First-principles data

Calculations on monoclinic Ta₅W (112̄) (C2/m) with r2SCAN+rVV10 yield a workfunction of 4.94 eV.